First-principles data

hybrid DFT (HSE06) run on BaSrCrTaO6 in F-43m (remark: not the ground state) finished: magnetic moment per atom = 0.30 μB per atom
vdW-DF2 run on CrAu3 in Pm-3m finished: magnetic moment per atom = 1.15 μB per atom
r²SCAN+SOC run on tetragonal Ni1 Pd5 in P4/mmm, #123 finished: magnetic moment per atom = 0.46 μB per atom
hybrid DFT (HSE06) run on rhombohedral Co4 Ga3 Mn1 in R-3m, #166 finished: magnetic moment per atom = 1.33 μB per atom